compound  symmetry  case  method  remark  result
dissociation of adsorbed CH3CH into CH3C* and H* on Si-terminated C54 TiSi2(111)  -  -  rev-vdW-DF2  -  C-H distance in the transition state (breaking bond) 1.66 Å; magnitude of the transition state's imaginary frequency (rigid slab) 915 cm-1; net Bader charge on the adsorbate in the transition state -1.71 e; zero-point correction to the forward barrier -0.14 eV
gas-phase DEA channel RuF(OH) + e⁻ → RuF⁻ + OH  -  -  PBE0-D3(BJ)//ωB97X-D3(BJ)  not checked against measurements  thermochemical threshold energy at 0 K 2.82 eV
gaseous GaHBr  -  name: bromohydridogallium  binary-encounter-Bethe (BEB) theory on Hartree-Fock orbitals with an ωB97M-V threshold  not checked against measurements  total electron-impact ionization cross section at 70 eV 7.71 Å²; total electron-impact ionization cross section at 100 eV 7.24 Å²; total electron-impact ionization cross section at 200 eV 5.56 Å²; total electron-impact ionization cross section at 500 eV 3.31 Å²; total electron-impact ionization cross section at 1000 eV 2.06 Å²
2H-aluminum nitride  -  vacant N site (VN), charge 0, spin 1/2, about Cs symmetry, nucleus: Al with 4 N at 1.88 to 1.90 Å, 5.89 Å from the atom with the most spin, mean of 2 alike  HSE06  -  quadrupole coupling eQVzz/h of ²⁷Al 1.98 MHz; field-gradient asymmetry η 0.37; net spin on the atom (in its Voronoi cell) 0.006 electrons; net s spin on the atom (in its PAW sphere) 0.001 electrons; net p spin on the atom (in its PAW sphere) 0.002 electrons; net d spin on the atom (in its PAW sphere) 0.001 electrons
second intermediate in the aqueous cleavage of the Si-O bond of Si(OH)3-OPO(OH)2 (a cluster model of phosphosilicate glass) by water  -  3 further explicit waters, in pure water, associative path; at this point: adduct  ωB97M-V/SMD//B3LYP-D4  -  Si-O Wiberg bond order (bond to the leaving group) 0.40; intrinsic atomic orbital charge on the central Si 1.88 e; intrinsic atomic orbital charge on the leaving O -0.98 e
Ir(C2H4)2* → Ir(C2H4)* + C2H4* on Si-terminated IrSi(011) (lattice parameters b < a < c)  -  -  harmonic transition-state theory on r2SCAN+rVV10//rev-vdW-DF2  the same calculation in rev-vdW-DF2 missed its lab check on barriers; only an estimate, as no saddle converged  log10 of the forward rate constant in s⁻¹ (200 °C) 0.2; log10 of the forward rate constant in s⁻¹ (300 °C) 2.8; log10 of the forward rate constant in s⁻¹ (400 °C) 4.7; log10 of the backward rate constant in s⁻¹ (300 °C, per site at unit coverages) 4.2
InGaZnO4 (amorphous, quench rate = 270 K/ps)  -  O atom (of a hydroxyl; neighbours Zn at 2.04 Å (which has 5 O), In at 2.22 Å (6 O); H at 0.972 Å; 0.97 Å from the defect) at interstitial H (charge +1; as a hydroxyl; nearest metals Zn at 2.5 Å, Ga at 2.6 Å, In at 2.6 Å, Zn at 2.9 Å and In at 3.1 Å)  LAK on r2SCAN geometries  such values missed their lab check; a learned potential made the glass; the sign means little, as η is near 1  quadrupole coupling C_Q of ¹⁷O -6.31 MHz; field-gradient asymmetry η 0.78
Mo8P5  Pm, monoclinic  -  optB88-vdW//rev-vdW-DF2  not checked against measurements  formation energy (from solid Mo and black phosphorus) -0.45 eV per atom
2H-molybdenum diselenide  P6_3/mmc, hexagonal  Si on the Se site (SiSe)  HSE06  a further charge may be stable; a charge may not be stable  lowest stable charge -1 e
gas-phase dissociative electron attachment e⁻ + PhSH → Ph⁻ + SH  -  parent molecule: benzenethiol  r2SCAN-D4//ωB97X-D3(BJ)  not checked against measurements  thermochemical threshold energy at 0 K 2.67 eV
complex of Al(CH3)2Cl with SiH3Cl formed when AlH(CH3)2 and SiH2Cl2 exchange ligands in the gas phase  -  spin-zero state  PW6B95-D3(BJ)//ωB97X-D3(BJ)  not checked against measurements  enthalpy at 298 K relative to the separated reactants -113.5 kJ/mol
reaction Co(CH3NC(CH2)NCH3)(Me-amd)* → Co(Me-amd)* + CH3NC(CH2)NCH3* on Si-terminated CoSi2(111)  -  Me-amd: N,N'-dimethylacetamidinate  harmonic transition-state theory on rev-vdW-DF2  this method missed its lab check on barriers; the barrier may be too low, as DFT didn't follow the whole path  log10 of the forward rate constant in s⁻¹ (200 °C) 4.3; log10 of the forward rate constant in s⁻¹ (300 °C) 6.1; log10 of the forward rate constant in s⁻¹ (400 °C) 7.4; log10 of the backward rate constant in s⁻¹ (300 °C, per site at unit coverages) 0.3
a Si dangling bond (backed by two Si and one O) with added H near the interface of Al2O3 on Si(001)  -  0.6 Å into the Si from interface 2, the lower (001) face of Si against Al2O3  HSE06  one site in one model; a lower structure may be missing; this method missed its lab check  binding energy (positive if bound) relative to interstitial H 7.9 Å into the Si (Fermi level at the VBM of Si) 1.81 eV; binding energy (positive if bound) relative to interstitial H 7.9 Å into the Si (Fermi level at mid-gap of Si) 2.62 eV; binding energy (positive if bound) relative to interstitial H 7.9 Å into the Si (Fermi level at the CBM of Si) 1.93 eV
unsupported (-111) nanosheet comprising 5 cationic layers of m-HfO2 (P21/c)  -  4 × (O → NH) per face per cell, cell area 44 Å²  one-shot HSE06 on r2SCAN+rVV10 orbitals and geometries  this method missed its lab check; sensitive to the arrangement of H; the k-mesh can miss a band edge  ionisation energy (from the bulk band edge, mean of both faces) 6.11 eV
amorphous SiO2 with 4.1 OH/nm²  -  reaction O-[C5H13O2Si]* + Ru(EtCp)(dmpd) → O-Ru(EtCp)* + [C5H13O2Si]dmpd (Ru(EtCp)(dmpd) = (2,4-dimethylpentadienyl)(ethylcyclopentadienyl)ruthenium) at a full inhibitor layer of trimethoxy(propyl)silane (bound by Si(nPr)(OMe)3 + H* → SiC5H13O2* + CH4O; 2.8 per nm²), less one molecule per cell,, 1.45 nm² of surface per supercell  rev-vdW-DF2//r2SCAN+rVV10  not checked against measurements; one patch of a glass that a learned potential made; the separated products may be too high; the slab has a lower form  reaction energy (from the separated reactants to the separated products) 2.72 eV
initially unpassivated GaAs(110) with chlorine adsorbed to an areal density of 5.9 atoms/nm²  -  reaction 1/2 Cl2(g) → Cl(surface), periodic surface cell, 1.35 nm² in area  HSE06//r2SCAN+rVV10  r2SCAN+rVV10 missed its lab check on metals; a rebuilt layer, which a real surface needn't reach  mean reaction energy (from zero up to this coverage) -1.77 eV; mean reaction energy (from 4.4 per nm² up to this coverage) -1.99 eV
β-silicon nitride  P6_3/m, hexagonal  N-on-Si antisite (NSi), charge +1, atom: Si with 4 N at 1.72 to 1.80 Å, 2.9 Å from the defect  r2SCAN  -  Bader charge of Si (ground state) 3.07 e; change in the Bader charge of Si (from the perfect crystal) -0.01 e
elementary step SiICH2CHCH2* → CH2CHCH2* + SiI* on CoSi(100) with mixed Co/Si termination  -  -  rev-vdW-DF2  -  C-Si distance in the transition state (breaking bond) 2.44 Å; magnitude of the transition state's imaginary frequency (rigid slab) 232 cm-1; net Bader charge on the adsorbate in the transition state -0.29 e; zero-point correction to the forward barrier -0.05 eV
wurtzite Zn0.67Mg0.33O with Be on 8.33% of the cation sites  -  stress-free, one quasi-random Zn28Mg16Be4O48 cell  r2SCAN+rVV10  -  mean Born effective charge of Zn (perpendicular to c) 1.99 e; mean Born effective charge of Zn (along c) 2.04 e; mean Born effective charge of Mg (perpendicular to c) 1.90 e; mean Born effective charge of Mg (along c) 1.98 e; mean Born effective charge of Be (perpendicular to c) 1.94 e; mean Born effective charge of Be (along c) 1.97 e
short-circuited SrRuO3/PbTiO3/SrRuO3 (001) capacitor with a tetragonal P4mm film and SrO-terminated electrodes  -  17 cation planes thick, ending in TiO2, cubic perovskite SrRuO3 strained to fit the film, abrupt single-domain model, with Al in place of all the outermost cations at its top interface, polarized toward the top interface  RPBE on r2SCAN+rVV10 geometries  not checked against measurements; carriers spilled into the film in r2SCAN+rVV10, so barriers and fields reflect a pinned band edge, not the interface  out-of-plane electric field in the film (negative if it opposes the polarization) -2.9 MV/cm
reaction Sc(CH3CH(CH2)CH3)Br2* → Sc(CH3C(CH2)CH3)Br2* + H* on Al/Sc-terminated Al3Sc(111)  -  -  optB88-vdW//rev-vdW-DF2  this method puts whole depositions too far uphill  reaction energy (each species adsorbed separately) -0.07 eV
4H-SiC  P63mc  As on C's site, on the 2b site with 4 Si neighbours at a mean 1.88 Å, in the growth that favours it most, with chemical potentials relative to the elements of -0.09 eV for As and -0.43 eV for C  r2SCAN with HSE06 band edges  not converged with the cell's size; not checked against measurements  formation energy with Fermi level at valence band top (charge +1) 1.25 eV; formation energy with Fermi level in mid gap 2.82 eV
HfO2 in the antipolar Pbca structure with a cation-site Si doping level of 12.5%  -  fully relaxed Hf28Si4O64 supercell, one special quasi-random structure  LDA  not checked against measurements  shortest edge of the pseudocubic cell 4.932 Å; middle edge of the pseudocubic cell 4.999 Å; longest edge of the pseudocubic cell 5.092 Å
clean W(110) surface  -  reaction [C4H7O]* + Mo(NtBu)2(NMe2)2 → NMe2* + [C4H7O]Mo(NtBu)2(NMe2)* (Mo(NtBu)2(NMe2)2 = bis(tert-butylimido)bis(dimethylamido)molybdenum) at a full inhibitor layer of butanal (bound by butanal → C4H7O* + ½ H2; 4.0 per nm²), 1.48 nm² of surface per supercell  r2SCAN+rVV10  -  reacting Mo-O distance at the transition state 2.12 Å; reacting Mo-N distance at the transition state 2.55 Å; reacting N-W distance at the transition state 2.18 Å; reacting O-W distance at the transition state 2.57 Å